## bare Mo(110), reaction MoO2Cl2 → MoO2Cl2* (between the inhibitors) at a full inhibitor layer of butylamine (bound by BuNH2 → C4H10N* + ½ H2; 5.9 per nm²), 1.54 nm² cell
rev-vdW-DF2//r²SCAN+rVV10 results
remark: not checked against measurements; the adsorbed precursor is ionized, so this holds only at about one per cell; the inhibitors move aside, over an unknown barrier; the top may be a constrained point on the way into the layer
activation energy from the adsorbed state: 2.34 eV

## silicon (100)-(2×1) with a single hydrogen on each dimer atom, etch step (*Si)2(*SiH)SiH + Br2(g) → (*Si)2(*SiH)SiBr + HBr(g) (Br2 replacing H), 1.18 nm² surface cell
rev-vdW-DF2//r²SCAN+rVV10 results
remark: r2SCAN+rVV10 missed its lab check on barriers; a lower path may exist; a spin crossing wasn't calculated; a structure isn't fully relaxed; its electronic state is in doubt; other bonds change too; the saddle covers only part of the step
activation energy from an intermediate: 1.45 eV
TS energy relative to separated reactants: 0.46 eV
reverse reaction barrier with the products still adsorbed: 2.47 eV

## amorphous Si2N2O with 1.7 NH2, 3.4 OH and 3.4 NH per nm², reaction O-H* + HfCp(NMe2)3 → O-Hf(NMe2)3* + CpH (HfCp(NMe2)3 = (cyclopentadienyl)tris(dimethylamido)hafnium), 1.18 nm² cell
ωB97M-V//r²SCAN+rVV10 results
remark: r2SCAN+rVV10 missed its lab check on barriers; its edge-sharing tetrahedra may be unusually reactive; one patch of a glass that a learned potential made; the slab has a lower form
activation energy from the adsorbed state: 1.11 eV
TS energy relative to separated reactants: 0.08 eV

## amorphous SiO2 with 1.4 free OH per nm², ligand transfer O* + SF4 → O-SF3* + F*, which hands F to a top Si atom (originally bonded to 4 O), 1.45 nm² cell
r²SCAN+rVV10 results
remark: not checked against measurements; one patch of a glass that a learned potential made; the site is in a strained three-membered ring; the surface is metastable, as it has a lower form
activation barrier relative to the adsorbed state: 0.52 eV
TS energy relative to separated reactants: -0.02 eV
overall activation energy, taken as the largest climb from any state to a later one: 0.52 eV

## bare rutile SnO2(110), reaction SiMe3(NMe2) → SiMe3* + NMe2* (dissociative adsorption), 1.29 nm² surface cell
rev-vdW-DF2//r²SCAN+rVV10 results
remark: r2SCAN+rVV10 missed its lab check on barriers; a spin crossing wasn't calculated; sensitive to the slab's thickness; the path was followed in a higher electronic state
activation barrier relative to the adsorbed state: 0.75 eV
transition state energy with respect to the isolated reactants: -0.69 eV
overall reaction barrier, maximum energy rise from any state to a subsequent state: 0.75 eV

## amorphous Al₂O₃ surface with an OH density of 7.2 nm⁻², reaction tBuCOOH → O2CtBu* + H* (by O-H scission; tBuCOOH = pivalic acid), 1.11 nm² supercell
rev-vdW-DF2//r²SCAN+rVV10 results
remark: r2SCAN+rVV10 missed its lab check on barriers; includes a surface proton's move; one patch of a glass that a learned potential made; the slab has a lower form
activation energy from the adsorbed state: 0.32 eV

## Ge(110) surface with its remaining dangling bonds terminated by H, reaction GeH3* → GeH* + H2(g) (elimination from an adsorbed fragment; the group's H leaves with one of its own H atoms) at two bonded surface atoms (Ge-GeH3 and Ge-H), 1.36 nm² surface cell
HSE06-D3(BJ)//r²SCAN+rVV10 results
remark: not checked against measurements; a higher saddle may lie on the way; a lower path may exist; the saddle covers only part of the step; the surface rearranged as it relaxed
forward activation energy: 1.77 eV
reverse activation barrier measured from the adsorbed final state: 0.38 eV

## amorphous Ta₂O₅ surface with an OH density of 4.7 nm⁻², reaction Si(nPr)(OMe)3 → Si(nPr)(OMe)2* + OMe* (Si(nPr)(OMe)3 = trimethoxy(propyl)silane), 1.27 nm² supercell
rev-vdW-DF2//r²SCAN+rVV10 results
remark: r2SCAN+rVV10 missed its lab check on barriers; one patch of a glass that a learned potential made; the slab has a lower form
activation energy from the adsorbed state: 0.71 eV
TS energy relative to separated reactants: -0.62 eV

## pristine TiN(100), reaction Ru(tmm)(CO)3 → Ru(tmm)(CO)2* + CO* (Ru(tmm)(CO)3 = tricarbonyl(trimethylenemethane)ruthenium) at a full inhibitor layer of butyltrihydroxysilane (bound by Si(nBu)(OH)3 → SiC4H11O3* + ½ H2; 5.6 per nm²), 1.78 nm² supercell
rev-vdW-DF2//r²SCAN+rVV10 results
remark: not checked against measurements; a surface atom is drawn up, over an unknown barrier; from a constrained structure, not a true saddle; its electronic state is in doubt
activation energy from the adsorbed state: 10.32 eV

## Ir(111) with its terrace covered by 1.0 F per nm², etch step *Ir + *F → IrF(g) (the Ir is an adatom, and takes F from the terrace), 1.02 nm² surface cell
RPBE//r²SCAN+rVV10 results
remark: not checked against measurements; another form of the site takes a further ligand with no barrier; its electronic state is in doubt; the saddle may be that of another motion
barrier height: 0.37 eV
reverse reaction barrier with the products still adsorbed: 0.46 eV

## β-Si₃N₄(0001) surface terminated with 6.0 OH nm⁻² and 6.0 NH nm⁻², reaction Ru(acac)2(CO)2 → Ru(acac)2(CO)* + CO (Ru(acac)2(CO)2 = bis(acetylacetonato)dicarbonylruthenium), 1.50 nm² supercell
optB88-vdW//r²SCAN+rVV10 results
remark: r2SCAN+rVV10 missed its lab check on barriers; a lower path may exist; the saddle may be that of another motion; the slab has a lower form
activation energy from the adsorbed state: 2.02 eV
TS energy relative to separated reactants: 0.95 eV

## fluorinated β-Ga2O3(010), with 11.6 F per nm², ligand transfer F* + AlCl(CH3)2 → Cl* + AlF(CH3)2, which hands Cl to a top Ga atom (originally bonded to 3 F and 2 O; already with 2 Cl in place of as many F), 1.37 nm² cell
r²SCAN+rVV10 results
remark: this method missed its lab check on barriers; a higher saddle may lie on the way; the surface is metastable, as it has a lower form
activation barrier relative to the adsorbed state: 0.67 eV
TS energy relative to separated reactants: -1.49 eV

## bare ruthenium(0001), reaction C6H17N2Si* + NH3 → SiMe2(NMe2)2 + NH2* at a full inhibitor layer of bis(dimethylamino)dimethylsilane (bound by SiMe2(NMe2)2 → SiC6H17N2* + ½ H2; 1.9 per nm²), 1.57 nm² supercell
RPBE//r²SCAN+rVV10 results
remark: r2SCAN+rVV10 missed its lab check on layers' densities and losses; the reference surface relaxed to a lower form
activation energy from the adsorbed state: 1.01 eV
TS energy relative to separated reactants: 1.35 eV
reaction energy from the separated reactants to the adsorbed products: 0.29 eV
reaction energy between isolated reactants and isolated products: -1.72 eV
gaseous product desorption energy: -2.01 eV

## clean Si(001)-2×1, with its top layer of Ge, reaction BH3(g) → BH2* + H* (dissociative adsorption) at the two atoms of one dimer (bare Ge and bare Ge), 2.36 nm² cell
HSE06-D3(BJ)//r²SCAN+rVV10 results
remark: r2SCAN+rVV10 missed its lab check on barriers
activation barrier relative to the adsorbed state: 0.13 eV
transition state energy with respect to the isolated reactants: -1.36 eV
barrier for the reverse reaction: 0.11 eV

## bare copper(100), reaction aniline → NHPh* + H* (by N-H scission), 1.01 nm² supercell
r²SCAN+rVV10 results
remark: this method missed its lab check on barriers
activation energy from the adsorbed state: 1.20 eV
TS energy relative to separated reactants: -0.23 eV

## amorphous Si:H at 10 at.% H concentration (cell composition H₁₂Si₁₀₈), reaction Si-H + H2O → Si-OH + H2 of one molecule with one Si-H bond, at one 1.5 Å bond picked for a low transition state, with the attacked Si bonded to H at 1.50, Si at 2.32, Si at 2.37 and Si at 2.38 Å, and the leaving H to 1 Si
r²SCAN on r²SCAN+rVV10 geometries results
remark: barely checked against measurements; a learned potential made the glass; other bonds change too; probably about 0.2 eV too low, to judge by coupled cluster on molecules; includes the molecule's move from another atom, where it may react more easily
activation energy E_a from the lowest-energy pre-reaction state at the bond: 1.97 eV